DFT results

| Crystal | Symmetry | Theory | Energy of formation [eV per atom] |
|---|---|---|---|
| NiFe7 | P2/m | MACE-MPA-0 (machine-learned potential) | 0.01 |